{"compound": "LiGdOSe", "space_group": "No. 166", "system": "face: (0 0 1)", "method": "a learned potential, on slabs that it relaxed and DFT didn't", "mean surface energy of the equilibrium shape, from slabs that a learned potential relaxed and DFT didn't [J/m²]": 0.53, "share of the equilibrium shape on its main form of face, from slabs that a learned potential relaxed and DFT didn't [%]": 60, "flatness of the equilibrium shape, from slabs that a learned potential relaxed and DFT didn't": 1.63, "elongation of the equilibrium shape, from slabs that a learned potential relaxed and DFT didn't": 1, "sphericity of the equilibrium shape, from slabs that a learned potential relaxed and DFT didn't": 0.81, "share of the equilibrium shape on {001}, from slabs that a learned potential relaxed and DFT didn't [%]": 39}
{"compound": "Gd3O4I", "space_group": "R-3m", "method": "a learned potential, on slabs that it relaxed and DFT didn't", "mean surface energy of the equilibrium shape, from slabs that a learned potential relaxed and DFT didn't [J/m²]": 0.65, "share of the equilibrium shape on its main form of face, from slabs that a learned potential relaxed and DFT didn't [%]": 58, "flatness of the equilibrium shape, from slabs that a learned potential relaxed and DFT didn't": 1.6, "elongation of the equilibrium shape, from slabs that a learned potential relaxed and DFT didn't": 1, "sphericity of the equilibrium shape, from slabs that a learned potential relaxed and DFT didn't": 0.82}
{"compound": "neodymium oxytelluride", "space_group": "No. 139", "method": "a learned potential, on slabs that it relaxed and DFT didn't", "mean surface energy of the equilibrium shape, from slabs that a learned potential relaxed and DFT didn't [J/m²]": 0.90, "share of the equilibrium shape on its main form of face, from slabs that a learned potential relaxed and DFT didn't [%]": 72, "flatness of the equilibrium shape, from slabs that a learned potential relaxed and DFT didn't": 1.38, "elongation of the equilibrium shape, from slabs that a learned potential relaxed and DFT didn't": 1, "sphericity of the equilibrium shape, from slabs that a learned potential relaxed and DFT didn't": 0.89}
{"compound": "PbZrMo2S6", "space_group": "No. 193", "method": "a learned potential, on slabs that it relaxed and DFT didn't", "mean surface energy of the equilibrium shape, from slabs that a learned potential relaxed and DFT didn't [J/m²]": 0.73, "share of the equilibrium shape on its main form of face, from slabs that a learned potential relaxed and DFT didn't [%]": 55, "flatness of the equilibrium shape, from slabs that a learned potential relaxed and DFT didn't": 3.05, "elongation of the equilibrium shape, from slabs that a learned potential relaxed and DFT didn't": 1, "sphericity of the equilibrium shape, from slabs that a learned potential relaxed and DFT didn't": 0.77}
{"compound": "TlCaF3", "space_group": "Pm-3m", "method": "a learned potential, on slabs that it relaxed and DFT didn't", "mean surface energy of the equilibrium shape, from slabs that a learned potential relaxed and DFT didn't [J/m²]": 0.49, "share of the equilibrium shape on its main form of face, from slabs that a learned potential relaxed and DFT didn't [%]": 54, "flatness of the equilibrium shape, from slabs that a learned potential relaxed and DFT didn't": 1, "elongation of the equilibrium shape, from slabs that a learned potential relaxed and DFT didn't": 1, "sphericity of the equilibrium shape, from slabs that a learned potential relaxed and DFT didn't": 0.91}
{"compound": "Ni12Sn3Te2", "space_group": "No. 12", "method": "a learned potential, on slabs that it relaxed and DFT didn't", "mean surface energy of the equilibrium shape, from slabs that a learned potential relaxed and DFT didn't [J/m²]": 1.02, "share of the equilibrium shape on its main form of face, from slabs that a learned potential relaxed and DFT didn't [%]": 57, "flatness of the equilibrium shape, from slabs that a learned potential relaxed and DFT didn't": 3.05, "elongation of the equilibrium shape, from slabs that a learned potential relaxed and DFT didn't": 1, "sphericity of the equilibrium shape, from slabs that a learned potential relaxed and DFT didn't": 0.76}
{"compound": "3R delafossite YCuO2", "method": "a learned potential, on slabs that it relaxed and DFT didn't", "mean surface energy of the equilibrium shape, from slabs that a learned potential relaxed and DFT didn't [J/m²]": 0.99, "share of the equilibrium shape on its main form of face, from slabs that a learned potential relaxed and DFT didn't [%]": 86, "flatness of the equilibrium shape, from slabs that a learned potential relaxed and DFT didn't": 1, "elongation of the equilibrium shape, from slabs that a learned potential relaxed and DFT didn't": 1.5, "sphericity of the equilibrium shape, from slabs that a learned potential relaxed and DFT didn't": 0.84}
{"compound": "CaBe2P2", "space_group": "No. 164", "method": "a learned potential, on slabs that it relaxed and DFT didn't", "mean surface energy of the equilibrium shape, from slabs that a learned potential relaxed and DFT didn't [J/m²]": 0.68, "share of the equilibrium shape on its main form of face, from slabs that a learned potential relaxed and DFT didn't [%]": 87, "flatness of the equilibrium shape, from slabs that a learned potential relaxed and DFT didn't": 1, "elongation of the equilibrium shape, from slabs that a learned potential relaxed and DFT didn't": 1.08, "sphericity of the equilibrium shape, from slabs that a learned potential relaxed and DFT didn't": 0.84}
{"compound": "CuNbF6", "space_group": "No. 149", "method": "a learned potential, on slabs that it relaxed and DFT didn't", "mean surface energy of the equilibrium shape, from slabs that a learned potential relaxed and DFT didn't [J/m²]": 0.16, "share of the equilibrium shape on its main form of face, from slabs that a learned potential relaxed and DFT didn't [%]": 46, "flatness of the equilibrium shape, from slabs that a learned potential relaxed and DFT didn't": 1, "elongation of the equilibrium shape, from slabs that a learned potential relaxed and DFT didn't": 1.08, "sphericity of the equilibrium shape, from slabs that a learned potential relaxed and DFT didn't": 0.92}
{"compound": "BaNiSn3", "space_group": "No. 107", "method": "a learned potential, on slabs that it relaxed and DFT didn't", "mean surface energy of the equilibrium shape, from slabs that a learned potential relaxed and DFT didn't [J/m²]": 0.86, "share of the equilibrium shape on its main form of face, from slabs that a learned potential relaxed and DFT didn't [%]": 40, "flatness of the equilibrium shape, from slabs that a learned potential relaxed and DFT didn't": 1, "elongation of the equilibrium shape, from slabs that a learned potential relaxed and DFT didn't": 1.06, "sphericity of the equilibrium shape, from slabs that a learned potential relaxed and DFT didn't": 0.96}
{"compound": "niobium oxyphosphate", "space_group": "No. 85", "method": "a learned potential, on slabs that it relaxed and DFT didn't", "mean surface energy of the equilibrium shape, from slabs that a learned potential relaxed and DFT didn't [J/m²]": 0.94, "share of the equilibrium shape on its main form of face, from slabs that a learned potential relaxed and DFT didn't [%]": 49, "flatness of the equilibrium shape, from slabs that a learned potential relaxed and DFT didn't": 2.99, "elongation of the equilibrium shape, from slabs that a learned potential relaxed and DFT didn't": 1, "sphericity of the equilibrium shape, from slabs that a learned potential relaxed and DFT didn't": 0.77}
{"compound": "BaCu2O2", "space_group": "No. 141", "system": "face: (0 0 1)", "method": "a learned potential, on slabs that it relaxed and DFT didn't", "mean surface energy of the equilibrium shape, from slabs that a learned potential relaxed and DFT didn't [J/m²]": 0.87, "share of the equilibrium shape on its main form of face, from slabs that a learned potential relaxed and DFT didn't [%]": 35, "flatness of the equilibrium shape, from slabs that a learned potential relaxed and DFT didn't": 1.01, "elongation of the equilibrium shape, from slabs that a learned potential relaxed and DFT didn't": 1, "sphericity of the equilibrium shape, from slabs that a learned potential relaxed and DFT didn't": 0.94, "share of the equilibrium shape on {001}, from slabs that a learned potential relaxed and DFT didn't [%]": 0.0}
{"compound": "Ir3Zn", "space_group": "I4/mmm", "method": "a learned potential, on slabs that it relaxed and DFT didn't", "mean surface energy of the equilibrium shape, from slabs that a learned potential relaxed and DFT didn't [J/m²]": 2.62, "share of the equilibrium shape on its main form of face, from slabs that a learned potential relaxed and DFT didn't [%]": 70, "flatness of the equilibrium shape, from slabs that a learned potential relaxed and DFT didn't": 1, "elongation of the equilibrium shape, from slabs that a learned potential relaxed and DFT didn't": 1.03, "sphericity of the equilibrium shape, from slabs that a learned potential relaxed and DFT didn't": 0.92}
{"compound": "CrVO4-type InPO4", "space_group": "Cmcm", "method": "a learned potential, on slabs that it relaxed and DFT didn't", "mean surface energy of the equilibrium shape, from slabs that a learned potential relaxed and DFT didn't [J/m²]": 0.82, "share of the equilibrium shape on its main form of face, from slabs that a learned potential relaxed and DFT didn't [%]": 89, "flatness of the equilibrium shape, from slabs that a learned potential relaxed and DFT didn't": 1.57, "elongation of the equilibrium shape, from slabs that a learned potential relaxed and DFT didn't": 1.05, "sphericity of the equilibrium shape, from slabs that a learned potential relaxed and DFT didn't": 0.83}